Simulation summary

| crystal | symmetry | method | photon energy hν at the 1 per micron onset of direct absorption [eV] | theoretical onset energy in excess of the band gap Eg [eV] | photon energy hν at the 10 per micron onset of direct absorption [eV] | α at 589 nm (direct transitions only) [per μm] | ideal solar cell efficiency for a 0.5 μm thick absorber with direct absorption only [%] |
|---|---|---|---|---|---|---|---|
| Tl2IF5 | P-1 | r2SCAN+rVV10 shifted to the HSE06 gap | 3.65 | 0.31 | 3.93 | 0.00 | 0.6 |
| BiSnF7 | P21/c | r2SCAN shifted to the HSE06 gap | 5.80 | 0.32 | 6.39 | 0.00 | 0.0 |
| lithium vanadyl phosphate | #2 | r2SCAN+U shifted to the HSE06 gap | 3.40 | 0.18 | 4.99 | 0.00 | 1.4 |
| ZnAlPSe | #160 | r2SCAN shifted to the HSE06 gap | 3.19 | 0.28 | 4.15 | 0.00 | 2.6 |
| BaLa2MgO5 | #71 | r2SCAN shifted to the HSE06 gap | 4.53 | 0.50 | 5.17 | 0.00 | 0.0 |
| vanadium(V) oxide | #2 | r2SCAN shifted to the HSE06 gap | 3.54 | 0.10 | 3.73 | 0.00 | 1.0 |
| SnNb2O6 | R3m | r2SCAN shifted to the HSE06 gap | 3.18 | 0.03 | 4.35 | 0.00 | 1.8 |
| AcSc(PO4)2 | P-3m1 | r2SCAN shifted to the HSE06 gap | 6.43 | 0.39 | 6.80 | 0.00 | 0.0 |
| Rb2Li3Br5 | C2/m | r2SCAN+rVV10 shifted to the HSE06 gap | 5.80 | 0.09 | 6.68 | 0.00 | 0.0 |
| PbNiF6 | #148 | r2SCAN+U shifted to the HSE06 gap | 3.55 | 0.42 | 4.16 | 0.00 | 1.3 |
| FrKHfO3 | Cmcm | r2SCAN shifted to the HSE06 gap | 5.43 | 0.75 | 6.52 | 0.00 | 0.0 |
| CsRb(SH)2 | Pm | r2SCAN+rVV10 shifted to the HSE06 gap | 4.29 | 0.06 | 5.00 | 0.00 | 0.0 |
| NaMgNpBr6 | P-31c | r2SCAN+rVV10 shifted to the HSE06 gap | 4.74 | 0.98 | 4.84 | 0.00 | 0.1 |
| Li10ZnP4S16 | #1 | r2SCAN shifted to the HSE06 gap | 4.12 | 0.29 | 4.84 | 0.00 | 0.0 |
| C14H12Br2S3 | P21212 | r2SCAN+rVV10 shifted to the HSE06 gap | 4.52 | 0.01 | 4.77 | 0.00 | 0.0 |
| BSeF | #6 | r2SCAN+rVV10 shifted to the HSE06 gap | 5.23 | 0.85 | 5.37 | 0.00 | 0.0 |
| C6H6LaNO8S | #2 | r2SCAN+rVV10 shifted to the HSE06 gap | 4.11 | 0.00 | 4.11 | 0.00 | 0.0 |
| GdAg2CrO4 | #164 | r2SCAN+U shifted to the HSE06 gap | 3.51 | 0.45 | 3.58 | 0.00 | 1.0 |
| C12H20N4O12P4 | #2 | r2SCAN+rVV10 shifted to the HSE06 gap | 5.06 | 0.13 | 5.52 | 0.00 | 0.0 |
| Rb2KZnBr5 | #140 | r2SCAN+rVV10 shifted to the HSE06 gap | 4.97 | 0.17 | 5.79 | 0.00 | 0.0 |
| slaked lime-II | - | r2SCAN shifted to the HSE06 gap | 6.38 | 0.08 | 7.46 | 0.00 | 0.0 |
| Ag2PbZrCl8 | #2 | r2SCAN+rVV10 shifted to the HSE06 gap | 3.17 | 0.01 | 3.88 | 0.00 | 2.9 |
| Ca3Cu2O5 | #71 | r2SCAN shifted to the HSE06 gap | 3.49 | 0.44 | 3.49 | 0.00 | 1.1 |
| PbFCl-type strontium fluoroiodide | - | r2SCAN+rVV10 shifted to the HSE06 gap | 5.72 | 0.19 | 6.05 | 0.00 | 0.0 |
| Ac2CuSnO6 | C2/m | r2SCAN shifted to the HSE06 gap | 3.75 | 0.15 | 4.23 | 0.00 | 0.4 |
| Na2MgSnBr6 | #146 | r2SCAN+rVV10 shifted to the HSE06 gap | 4.01 | 0.13 | 4.08 | 0.00 | 0.0 |
| Cr2Ti6O15 | #2 | r2SCAN+U shifted to the HSE06 gap | 3.08 | 0.29 | 3.94 | 0.00 | 3.9 |
| NaNpO3 | #9 | r2SCAN shifted to the HSE06 gap | 3.03 | 0.17 | 3.29 | 0.00 | 4.1 |
| K2NiCl2F2 | #12 | r2SCAN+U shifted to the HSE06 gap | 5.36 | 0.44 | 5.54 | 0.00 | 0.0 |
| C12H12Br6N6Re | #2 | r2SCAN+rVV10 shifted to the HSE06 gap | 3.12 | 0.14 | 3.94 | 0.00 | 2.2 |
| CsAgBeCl4 | #11 | r2SCAN+rVV10 shifted to the HSE06 gap | 5.71 | 0.66 | 6.22 | 0.00 | 0.0 |
| NaBaLaCl6 | P-31c | r2SCAN+rVV10 shifted to the HSE06 gap | 6.74 | 0.10 | 6.81 | 0.00 | 0.0 |